Simulation summary

## MgSb2F8, 2D form
r2SCAN results
ionization potential: 7.17 eV

## tetragonal Al4NiY2Si2(001) surface (I4/mmm, No. 139), 9.5 Å thick film
r2SCAN results
density of states within about 0.2 eV of the Fermi level: 0.642 states/eV per atom

## Ti2W2AlC3 (P-6m2), N substituting for C (next to 6 Ti), 5.56% N
PBEsol results
density of states within about 0.4 eV of the Fermi level: 0.511 states/eV per atom

## trigonal AlIn2N3(10-10) surface (P-3m1, No. 164), 8.2 Å thick film
LDA results
remark: doubtful: it includes the strain energy of another functional's geometry
surface energy: 2.17 J/m²

## rhombohedral GST-124 (R3m, No. 160), Be_Sb (site 1 of 2), 1 of 8 replaced
HSE06 results
computed widest gap near the Fermi level: 0.396 eV
computed gap between filled and empty levels: 0.000 eV

## Ni6SnTeSe (I4mm)
MACE-MPA-0 (machine-learned potential) results
shear modulus (Hill average): 43.67 GPa
Young's modulus (Hill average): 115.8 GPa
elastic constant C11: 167.9 GPa
elastic constant C12: 82.81 GPa
elastic constant C13: 86.90 GPa
elastic constant C33: 148.0 GPa

## hexagonal pentatitanium trisilicide (P6_3/mcm, No. 193)
r2SCAN results
density of states within about 0.4 eV of the Fermi level: 0.643 states/eV per atom

## orthorhombic Co6Ti5Sc(001) surface (Immm, No. 71), 12.6 Å thick film
r2SCAN results
remark: doubtful
surface energy: 2.43 J/m²